Simulation summary

DFT (r2SCAN) predicts that oxygen vacancy (V_O) close to the interface between amorphous Y2O3 and amorphous SiO2 (1.3 Å into the amorphous Y2O3 from interface 1, total charge 0, reaction: among the atoms of the O vacancy + H2, a step that breaks Y-O, Y-H, Y-O and Y-H and forms Y-H, Y-O, Y-H and Y-H) (remark: one path at one site in one model; an end point may not be fully relaxed; the path dips below its end; not checked against measurements) has a formation energy of the final state from the neutral site and gas-phase H2 of -1.83 eV.